Calculated properties

formula; space group; functional; B0 [GPa]
Cu2ZnSiTe2Se2; C2; r²SCAN+rVV10; 66
Sc12Co6Te; Im-3; r2SCAN; 77
Y4Ag3Ga; R-3m; r2SCAN; 72
Ba2Sr6Ni; Fm-3m; PBEsol; 13
Ta11InSi24; C2; r2SCAN; 182
Mn2FeAl3; C2/m; r2SCAN; 110
BaGdAgTe3; Cmcm; r²SCAN+rVV10; 40
MoGeSi; P4/nmm; r2SCAN; 194